Simulation summary

Compound	Symmetry	System	Theory	Result
Y12Cu5In	Immm	-	DFT-PBEsol	compression modulus 59 GPa
3C-SiC	F-43m	-	DFT-HSE06	magnetic moment 0.00 μB/atom
BaPt5Si2	Immm	-	DFT-r2SCAN	cell volume per atom 17.8 Å³/atom
TiSn7O16	Immm	Mo on Sn's site	the study of a defect (r2SCAN, against HSE06's band edges)	formation energy of the defect with the Fermi level at mid-gap, under growth conditions that favour it -0.78 eV
Ni5O8	R-3m	(11-23) facet	r2SCAN+U	γ_surf 1.50 J/m²
Hf15TaO32	P1	-	r2SCAN0	computed energy band gap 2.66 eV
Rb2AgNbTe4	Fddd	neutral vacancy on the Ag sublattice, Ag-rich	r2SCAN+rVV10	energy of formation 1.31 eV
LaCu4	I-4m2	-	DFT-PBEsol	magnetic moment 0.00 μB/atom
MgZr6Sn	P-6m2	isolated Pb solute atom	DFT-r2SCAN	solution energy of Pb relative to its pure element -0.97 eV; solution energy of Pb referenced to its chemical potential at saturation 0.04 eV; Pb solute misfit volume ΔV 2.6 Å3
ordered NiSn0.75Si0.25	P21/m	(1 0 -2) facet, no spin	DFT-r2SCAN	E_vac − EF 4.59 eV
SmPt2Cu3	P6/mmm	(20-21) facet	DFT-r2SCAN	γ_surf 1.59 J/m²
Ta2Mo5	R-3m	-	DFT-r2SCAN	compression modulus 255 GPa